Within PW6B95-D3(BJ)//ωB97X-D3(BJ), the ligand-exchange pathway from TiBr<sub>4</sub> + AlH(CH<sub>3</sub>)<sub>2</sub> to TiHBr<sub>3</sub> + Al(CH<sub>3</sub>)<sub>2</sub>Br in the gas phase (remark: not checked against measurements) is found to have a reaction enthalpy at 298 K of 6.7 kJ/mol. Cr incorporated on the Zr sublattice in monoclinic zirconium(IV) oxide (space group P2<sub>1</sub>/c, #14) (global-minimum configuration found for each charge state) was studied in HSE06 (remark: not checked against measurements), where its relaxation volume (charge 0) equals -4.4 Å³. the V_O–Y_Hf defect associate at the (011) wall between head-to-tail 90° domains in polar Pca2₁ Hf<sub>0.5</sub>Zr<sub>0.5</sub>O<sub>2</sub> (a twin that exchanges b and c, by the operation (a,c,b), cations ordered in planes that alternate along a, charge +1, defect at (0, 0, 0) and (0.25, -0.25, -0.25) of the non-polar parent's cell, 3-fold O site, one defect per 75 Å² of wall, wall moving with oxygen staying in its cation tetrahedron) was studied in r2SCAN on r2SCAN+rVV10 geometries (remark: not checked against measurements; the periodic cell distorts the wall's potential step; the wall slides freely from some places; only estimated from the clean wall's barrier; uncorrected for its images' field, which can attract the wall), where its highest overall climb for the wall to pass the defect (easier direction) equals 0.640 eV and its highest overall climb for the wall to pass the defect (harder direction) equals 0.640 eV. The etch step (*Si)(*SiH)2SiBr + HF(g) → (*Si)(*SiH)SiBrF + *SiH2 (HF breaking the Si-Si chain bond) on Si(110) with a single hydrogen atom chemisorbed on each first-layer silicon atom (periodic slab with a lateral area of 1.25 nm²) was studied in HSE06-D3(BJ)//r2SCAN+rVV10 with a CCSD(T) cluster correction (remark: r2SCAN+rVV10 missed its lab check on barriers), where its activation barrier (from the adsorbed state) equals 2.59 eV, its transition-state energy (relative to the separated reactants) equals 2.41 eV and its reverse barrier equals 1.99 eV. Within RPBE//rev-vdW-DF2, the reaction SiCl2* → SiCl* + Cl* on Si-terminated MnP-type RhSi(011) (axes b < a < c) (remark: not checked against measurements) is found to have a reaction energy (each species adsorbed separately) of -0.30 eV. the reaction MoBr* → Mo* + Br* on Si-terminated tetragonal MoSi2(112) precovered with 12.1 O per nm² (1.24 nm² cell) was studied in r2SCAN+rVV10//rev-vdW-DF2 (remark: this method puts whole depositions too far uphill; the surface itself rearranges; the layer rearranges into a higher form than its reference, and a lower one may exist; an adsorbed atom has sunk below the surface; the layer has a lower arrangement that the search missed; may include a further rebuilding of the surface), where its reaction energy (each species adsorbed separately) equals -0.06 eV. Ru incorporated on the Mo sublattice in 2H-moly disulfide was studied in DD-RSH-CAM, where its distance from the Ru atom to its nearest neighbour, S (charge 0) equals 2.30 Å, its displacement of the Ru atom from the lattice site (charge 0) equals 0.27 Å, its distance from the Ru atom to its nearest neighbour, S (charge -1) equals 2.31 Å and its displacement of the Ru atom from the lattice site (charge -1) equals 0.28 Å. An O atom (neighbours In at 2.10 Å (which has 6 O), In at 2.11 Å (6 O), Zn at 2.20 Å (4 O), Zn at 2.22 Å (4 O); 2.58 Å from the defect) at interstitial H (charge -1; as H on metal; nearest metals Zn at 1.7 Å, Zn at 1.8 Å, Zn at 1.9 Å, In at 3.3 Å and In at 3.3 Å) in amorphous In-Ga-Zn-O (In:Ga:Zn = 5:1:3) was studied in HSE06 ΔSCF on r2SCAN geometries (remark: not checked against measurements; a learned potential made the glass; usually not the lowest form at this charge; without the cell's charged background, about 0.2 eV higher per unit of positive charge), where its core-level O 1s binding-energy shift (relative to its element's mean in the defect-free film) equals -0.79 eV.